{"compound": "Pd₁₆Zn₇Zr₆", "space_group": "Fm3̄m, no. 225", "method": "r2SCAN", "elastic shear modulus [GPa]": 44, "E [GPa]": 120}
{"compound": "FeGe₂O₇Y", "space_group": "C2/m, no. 12", "method": "r2SCAN+U", "elastic shear modulus [GPa]": 29, "E [GPa]": 80}
{"compound": "Al₈La₃O₂₄Y₅", "space_group": "Pm, no. 6", "method": "r2SCAN", "elastic shear modulus [GPa]": 123, "E [GPa]": 306}
{"compound": "ordered ZnIn₀.₅Al₁.₅Se₄", "space_group": "C2, no. 5", "method": "r2SCAN+rVV10", "elastic shear modulus [GPa]": 26, "E [GPa]": 65}
{"compound": "Al₄N₈W₃", "space_group": "P6₃/mmc, no. 194", "method": "r2SCAN", "elastic shear modulus [GPa]": 183, "E [GPa]": 456}
{"compound": "TaCoB", "space_group": "Pnma", "method": "r2SCAN", "elastic shear modulus [GPa]": 176, "E [GPa]": 439}
{"compound": "Ag₂GeO₃", "space_group": "Pbcm, no. 57", "method": "r2SCAN", "elastic shear modulus [GPa]": 20, "E [GPa]": 54}
{"compound": "MoTeSe", "space_group": "Pnnm", "method": "r2SCAN+rVV10", "elastic shear modulus [GPa]": 30, "E [GPa]": 74}
{"compound": "KNbO₂", "space_group": "P6̄m2, no. 187", "method": "r2SCAN+rVV10", "elastic shear modulus [GPa]": 99, "E [GPa]": 247}
{"compound": "BeF₄Mg", "space_group": "P3₁21, no. 152", "method": "r2SCAN+rVV10", "elastic shear modulus [GPa]": 5, "E [GPa]": 12}
{"compound": "Nb₇Sb", "space_group": "I4/mmm, no. 139", "method": "r2SCAN", "elastic shear modulus [GPa]": 46, "E [GPa]": 126}
{"compound": "B₇BiO₁₂", "space_group": "P1, no. 1", "method": "r2SCAN", "elastic shear modulus [GPa]": 23, "E [GPa]": 56}
{"compound": "BaSi2O5", "space_group": "Pnma", "method": "r2SCAN", "elastic shear modulus [GPa]": 36, "E [GPa]": 90}
{"compound": "Ag₂F₁₈Hg₂Pd", "space_group": "P3̄, no. 147", "method": "r2SCAN+rVV10", "elastic shear modulus [GPa]": 7, "E [GPa]": 18}
{"compound": "F₄MoO", "space_group": "P2₁/c, no. 14", "method": "r2SCAN+rVV10", "elastic shear modulus [GPa]": 10, "E [GPa]": 24}
{"compound": "Ir₈Na₇O₂₄", "space_group": "R3, no. 146", "method": "r2SCAN", "elastic shear modulus [GPa]": 31, "E [GPa]": 83}